| Compound | Method | Remark | Migration barrier of the pair of substitutional Mg and a vacancy on Ru sites (along [1-210]) [eV] | Migration barrier of the pair of substitutional Mg and a vacancy on Ru sites (along [10-1-2]) [eV] |
|---|---|---|---|---|
| grain-boundary diffusion of Mg along the (10-11)[1-210] symmetric tilt boundary of hcp Ru | GGA-PBEsol | the same calculation in r2SCAN missed its lab check | 2.10 | 2.77 |